DFT results

Ta6Ru5Rh intermetallic [C2/m, monoclinic] by DFT-PBEsol → elastic Debye temperature 337.2 K
Ti2CN [P-1], neutral C vacancy (site 1 of 2), 24-atom cell, from the pure elements by DFT-HSE06 (remark: doubtful: it includes the strain energy of another functional's geometry) → formation energy 1.22 eV
magnesium scandium cobalt boride MgScCo4B4 [P4/mmm, tetragonal], Zn_Mg center, substituted fraction x = 1/4 by DFT-r2SCAN → lattice constant a 3.456 Å, lattice constant c 8.202 Å, mean distance from the doped site to its 16 nearest neighbours 2.633 Å, change in volume per atom -0.720 %
Ag5Al2 intermetallic [R-3m, rhombohedral], (0001) facet, t_film = 15.8 Å by optB88-vdW (remark: doubtful) → work function 4.76 eV
LaGaAl3 [I4mm], neutral La-on-Al antisite (4-fold site), 45-atom cell, from the pure elements by OFR2 (remark: doubtful: it includes the strain energy of another functional's geometry) → formation energy 1.38 eV
strontium copper bismuth sulfide SrCuBiS3 [P2_1/m, monoclinic], (010) facet, t_film = 5.9 Å by DFT-r2SCAN → mean distance to the nearest neighbour 2.495 Å, distance between the film's outermost nuclei 4.540 Å, shortest distance between two atoms 2.262 Å
Pt7Ag intermetallic [Fm-3m, cubic], neutral Ag_Pt center (next to 12 Pt), 32-atom supercell by r²SCAN+SOC → density of states within about 0.4 eV of the Fermi level 1.027 states/eV per atom
3R-CuGaO2, Nb_Ga center, 25% Nb substitution by optB88-vdW (remark: doubtful: the moment doesn't fit the electron count, so bands are partly filled on this k-mesh) → net spin moment of the cell 1.44 μB, largest spin moment on one atom 1.095 μB
Cu2Al intermetallic [P-3m1, trigonal], (10-10) facet, t_film = 14.2 Å by DFT-r2SCAN → mean distance to the nearest neighbour 2.486 Å, distance between the film's outermost nuclei 12.36 Å, shortest distance between two atoms 2.450 Å
zirconium copper gallium selenide ZrCuGaSe3 [Cmcm, orthorhombic] by PET-OMAD-S (machine-learned potential) (remark: without LO-TO splitting) → highest zone-center phonon 231 cm⁻¹
Ba2ScTaO6 [P4/mmm], neutral O vacancy (next to 2 Ta), 40-atom cell, from the pure elements by DFT-r2SCAN → formation energy 6.82 eV
MnCo8 intermetallic [I4/mmm, tetragonal], (001) facet, t_film = 6.9 Å by DFT-PBEsol (remark: doubtful) → spin polarisation near the Fermi level -51.96 %
Nb8Co intermetallic [I4/mmm, tetragonal], (100) facet, t_film = 19.2 Å by HISS (remark: doubtful: it includes the strain energy of another functional's geometry) → surface energy 2.87 J/m²
magnesium titanium iridium boride Mg2TiIr5B2 [P4/mbm, tetragonal], Pt_Ir center (4-fold site), substituted fraction x = 1/20 by BEEF-vdW (remark: doubtful: it includes the strain energy of another functional's geometry) → substitution energy 0.22 eV
ScZrZn3 intermetallic [Cmcm, orthorhombic] by DFT-r2SCAN → lattice constant a 3.276 Å, lattice constant b 25.52 Å, lattice constant c 4.263 Å, density 6.195 g/cm³, mean distance to the nearest neighbour 2.645 Å, shortest distance between two atoms 2.447 Å
Ta2Mo2CN [P-3m1] by DFT-PBEsol → density of states within about 0.4 eV of the Fermi level 0.543 states/eV per atom
CaInAlF6 [P312], La substituting for Ca, 1 in 6 by mBEEF → net spin moment of the cell 1.001 μB, largest spin moment on one atom 0.208 μB
Sc6MoAs2 [P-62m], (10-10) surface, 6.3 Å film by r²SCAN+SOC → density of states within about 0.2 eV of the Fermi level 0.703 states/eV per atom
magnesium cadmium zinc sulfide MgCdZnS3 [Cm, monoclinic] by SevenNet-0 (machine-learned potential) → formation energy -0.95 eV per atom
Al6AsSb5 [C2, monoclinic] by DFT-PBEsol → bulk modulus 56 GPa
ordered MoVS2.5Se1.5 [Pm, monoclinic] by r²SCAN+rVV10 → density of states within about 0.4 eV of the Fermi level 0.498 states/eV per atom
zirconium zinc nitride Zr3Zn3N [Fd-3m, cubic], Ti_Zr center, substituted fraction x = 1/12 by DFT-r2SCAN → lattice constant a 12.03 Å, mean distance from the doped site to its 2 nearest neighbours 2.131 Å, change in volume per atom -1.218 %
Fe7GaAl4 intermetallic [P-3m1, trigonal], (10-10) facet, t_film = 10.5 Å by DFT-HSE06 → density of states within about 0.2 eV of the Fermi level 0.266 states/eV per atom, spin polarisation near the Fermi level -0.15 %, largest spin moment on one atom 3.181 μB
ruthenium osmium telluride RuOsTe4 [P2/m, monoclinic], (110) facet, t_film = 9.6 Å by SG4 → ionization energy 4.41 eV